Calculated properties

According to GGA-PBEsol, rhombohedral Ga₃Al₂P₃As₂ (R3m) has a theoretical bandgap of 1.15 eV.